Computed values

compound & space group & case & method & remark & result & experiment \\
\hline
WCuSr2O6 & I4/m & - & TPSS & - & electronic density of states near the Fermi level (within about 0.2 eV) 0.300 states/eV per atom & - \\
Ru4AgCo2 & Imm2 & - & r2SCAN & - & electronic density of states near the Fermi level (within about 0.2 eV) 0.952 states/eV per atom; near-EF spin polarization -20.62 %; maximum local spin moment 1.906 μ_B & - \\
Fe2B3 & Cmcm & - & HSE06 & - & electronic density of states near the Fermi level (within about 0.2 eV) 0.206 states/eV per atom; near-EF spin polarization -38.53 %; maximum local spin moment 3.384 μ_B & - \\
WTl2Br6 & Fm-3m & - & r2SCAN & - & electronic density of states near the Fermi level (within about 0.2 eV) 1.124 states/eV per atom & - \\
GaMnGe & P4/nmm & biaxial ε∥ = +3.6%, (001) plane & WC & - & electronic density of states near the Fermi level (within about 0.2 eV) 0.795 states/eV per atom; near-EF spin polarization -62.63 %; maximum local spin moment 1.609 μ_B; MCA energy (positive for easy-axis anisotropy) 0.060 meV per atom; MAE density (easy axis if positive) 0.622 MJ/m³; element-resolved orbital moment for the most magnetic element 0.033 μ_B & unstrained GaMnGe (Cu2Sb type, P4/nmm): ordered moment 1.66 μB (for Mn, M(I) site) \\
SnCu3 & P63/mmc & under biaxial strain of +2.4% in the (11-20) plane, other dimensions fixed & PBEsol & doubtful & electronic density of states near the Fermi level (within about 0.2 eV) 0.294 states/eV per atom & - \\
Pt2Si3 & P-3m1 & - & LDA & - & electronic density of states near the Fermi level (within about 0.2 eV) 0.432 states/eV per atom & - \\
HgSe & I4/mmm & - & r2SCAN & doubtful: it relaxed to a cell whose proportions differ from the given one's by over 8% & electronic density of states near the Fermi level (within about 0.2 eV) 0.422 states/eV per atom; average band velocity magnitude at EF 5.921 10⁵ m/s & - \\
AlAu6Zr & P4/mmm & - & r2SCAN & - & electronic density of states near the Fermi level (within about 0.2 eV) 0.553 states/eV per atom & - \\
ordered InP0.2Sb0.8 & Cmmm & under 3 GPa & LDA & - & electronic density of states near the Fermi level (within about 0.2 eV) 0.472 states/eV per atom & - \\
NbW & Cmmm & - & AM05 & - & electronic density of states near the Fermi level (within about 0.2 eV) 0.669 states/eV per atom; average band velocity magnitude at EF 7.083 10⁵ m/s & - \\
PbAg2CaSSe3 & P1 & under 1 GPa & HSE06 & - & electronic density of states near the Fermi level (within about 0.2 eV) 0.350 states/eV per atom & - \\
FeB & Pnma & spin polarisation off & r2SCAN & - & electronic density of states near the Fermi level (within about 0.2 eV) 0.877 states/eV per atom & - \\
PdCaP & P63/mmc & biaxial ε∥ = -1%, (10-10) plane & vdW-DF-C09 & - & electronic density of states near the Fermi level (within about 0.2 eV) 0.627 states/eV per atom & - \\
Ni3P2 & P-4m2 & +3% [100] uniaxial strain & LDA & - & electronic density of states near the Fermi level (within about 0.2 eV) 0.742 states/eV per atom & - \\
Al3Ga2PdHg3 & P-62m & - & optB88-vdW & doubtful & electronic density of states near the Fermi level (within about 0.2 eV) 0.437 states/eV per atom & - \\
ZrFeMnGe2 & I-4m2 & - & PBEsol & - & electronic density of states near the Fermi level (within about 0.2 eV) 0.653 states/eV per atom; near-EF spin polarization -30.38 %; maximum local spin moment 2.254 μ_B & - \\
NbZrC2 & P-6m2 & under 5 GPa & revTPSS & - & electronic density of states near the Fermi level (within about 0.2 eV) 0.501 states/eV per atom; average band velocity magnitude at EF 4.506 10⁵ m/s & - \\
In2Ga7 & P-31m & - & PBEsol+D3(BJ) & doubtful & electronic density of states near the Fermi level (within about 0.2 eV) 0.331 states/eV per atom & - \\
Cu8Nb & I4/mmm & in the NbRh8 lattice & vdW-DF2 & - & electronic density of states near the Fermi level (within about 0.2 eV) 0.742 states/eV per atom & - \\
Ir3FeMn4 & I4/mmm & - & rMS-RPBEl & - & electronic density of states near the Fermi level (within about 0.2 eV) 0.572 states/eV per atom; near-EF spin polarization 86.99 %; maximum local spin moment 3.317 μ_B & - \\
Sr2PtCu & P63/mmc & +3% biaxial strain in the (0001) plane & r2SCAN-L & - & electronic density of states near the Fermi level (within about 0.2 eV) 0.686 states/eV per atom & - \\
Sc2TaCo & Imm2 & - & r2SCAN+rVV10 & - & electronic density of states near the Fermi level (within about 0.2 eV) 0.713 states/eV per atom; average band velocity magnitude at EF 3.080 10⁵ m/s & - \\
Zr4NiGaN2 & P-6m2 & +1.5% biaxial strain in the (0001) plane, other dimensions held & r2SCAN & - & electronic density of states near the Fermi level (within about 0.2 eV) 0.697 states/eV per atom; elastic strain energy 7.559 meV per atom; average in-plane stress (σxx + σyy)/2 (tensile > 0) 5.190 GPa & - \\
FeN & F-43m & on the lattice of ZnN & r2SCAN & - & electronic density of states near the Fermi level (within about 0.2 eV) 0.777 states/eV per atom; average band velocity magnitude at EF 3.874 10⁵ m/s; near-EF spin polarization -0.61 %; maximum local spin moment 3.533 μ_B & - \\
VP4 & C2/c & biaxial ε∥ = +1%, (100) plane & LDA & - & electronic density of states near the Fermi level (within about 0.2 eV) 0.495 states/eV per atom & - \\
Sc2MnGa & P4/mmm & - & MS-B86bl & - & electronic density of states near the Fermi level (within about 0.2 eV) 0.834 states/eV per atom; average band velocity magnitude at EF 3.157 10⁵ m/s; near-EF spin polarization -40.30 %; maximum local spin moment 3.619 μ_B & - \\
CaTiIrAl & P4/nmm & -0.5% biaxial strain in the (110) plane & HSE06 & doubtful: the average over energy may be far from the value at the Fermi level itself, and can even change the other way & electronic density of states near the Fermi level (within about 0.2 eV) 0.077 states/eV per atom & - \\
CoPt3Ni4 & Imm2 & +2% biaxial strain in the (100) plane & HSE06 & doubtful: the cells may be in different spin or electronic states, so their differences needn't come from the stated change & electronic density of states near the Fermi level (within about 0.2 eV) 0.315 states/eV per atom; near-EF spin polarization -30.49 %; maximum local spin moment 2.338 μ_B & - \\
Sm4SbSe3 & I4/mmm & -2% biaxial strain in the (001) plane & r2SCAN & doubtful: the run may have ended in a false, metastable or unconverged electronic or spin state & electronic density of states near the Fermi level (within about 0.2 eV) 1.814 states/eV per atom; near-EF spin polarization 97.97 %; maximum local spin moment 5.678 μ_B; elastic strain energy 24.38 meV per atom; average in-plane stress (σxx + σyy)/2 (tensile > 0) -2.957 GPa & - \\
Al2TiLaO6 & P-3m1 & in the LaLuAl2O6 lattice & r2SCAN & - & electronic density of states near the Fermi level (within about 0.2 eV) 0.396 states/eV per atom; near-EF spin polarization 100 %; maximum local spin moment 0.922 μ_B & - \\
IrPt & I41/amd & - & OFR2 & - & electronic density of states near the Fermi level (within about 0.2 eV) 1.129 states/eV per atom; average band velocity magnitude at EF 4.562 10⁵ m/s & - \\